Crystal; Space group; System; Theory; Remark; Substitution energy [eV]
ilmenite-type magnesium metasilicate; -; substitutional Se impurity at the Mg site, substitution level 1/14; r2SCAN+rVV10; -; 9.27
rhombohedral ordered Mg0.2Cd0.8Te; R3m; substitutional Se impurity at the Te site (site 5 of 5), substitution level 1/20; HSE06; -; -0.34
tetragonal Cu4Au4Ge; I4/mmm; substitutional Ga impurity at the Au site, substitution level 1/12; PET-OMAD-S (machine-learned potential); -; -0.43
tetragonal GaHg2CuTe4; I-42m; substitutional Pb impurity at the Cu site, substitution level 1/4; HSE06; doubtful: it includes the strain energy of another functional's geometry; 1.54